DFT results

Cr1 Ga4 La1 [No. 51] | DFT (PBE) | energy of formation: -0.32 eV per atom
La1 O8 Ta2 Y1 [No. 3] | SevenNet-l3i5 (machine-learned potential) | volume: 13.4 Å³ per atom
Ga1 N3 Sc2 [No. 164] | DFT (PBE) | hole mass (harmonic mean over directions): 0.705 m_e
Ga1 In3 Se3 Te1 [No. 156], (0001) in-plane biaxial strain of +2.4%, no out-of-plane cell relaxation | PBE+D3(BJ) | energy relative to the unstrained cell: 8.254 meV/atom | mean in-plane stress, positive in tension: 1.789 GPa